Crystal  System  Method  Remark  Distance from Hf to its nearest bonded O neighbour [Å]  Distance from Hf to its farthest bonded O neighbor [Å]  Surface–adsorbate Hf–N bond length [Å]
bare monoclinic HfO2(001)  surface Hf atom (bonded to 5 O, and to N of the adsorbate; 0.6 Å below the adsorbate-free surface's top heavy atom; one of 2 alike) beside reacted Ta(NMe2)5 (split into C8H24N4Ta (on Hf and O) and C2H6N (on Hf)), coverage 0.95 per nm²  r2SCAN+rVV10  the surface is metastable, as it has a lower form; includes a rearrangement of the slab; other products may be lower  1.93  2.37  2.25